Calculations on monoclinic zirconium titanate (ZrTiO4) in Pc, monoclinic with DFT (LDA) yield a minimum first-shell distance around Zr of 2.041 Å and a maximum first-shell bond length around zirconium of 2.222 Å.
Calculations on monoclinic Ge3 Si5 W1 Zr3 in P2, monoclinic with DFT-PBE yield a minimum first-shell distance around Zr of 2.682 Å and a maximum first-shell bond length around zirconium of 3.393 Å.
Calculations on monoclinic O8 Ti3 Zr1 in Cm, monoclinic with DFT-PBE yield a minimum first-shell distance around Zr of 2.016 Å and a maximum first-shell bond length around zirconium of 2.183 Å.
Calculations on monoclinic N3 Ta2 Zr1 in C2/m, monoclinic with DFT-PBE yield a minimum first-shell distance around Zr of 2.254 Å and a maximum first-shell bond length around zirconium of 2.285 Å.
Calculations on monoclinic Co1 Hf1 P1 Zr1 in P21/m, monoclinic with DFT-PBE yield a minimum first-shell distance around Zr of 2.643 Å and a maximum first-shell bond length around zirconium of 2.859 Å.
Calculations on monoclinic Hf5 N6 Zr1 in P2/m, monoclinic with DFT (r2SCAN) yield a minimum first-shell distance around Zr of 2.306 Å and a maximum first-shell bond length around zirconium of 2.310 Å.
Calculations on monoclinic Hf1 Se8 Zr3 in C2/m, monoclinic with DFT (r2SCAN) yield a minimum first-shell distance around Zr of 2.673 Å and a maximum first-shell bond length around zirconium of 2.965 Å.
With DFT-PBE, we obtain for monoclinic C5 Ta4 Zr1 in C2/m, monoclinic a minimum first-shell distance around Zr of 2.299 Å and a maximum first-shell bond length around zirconium of 2.307 Å.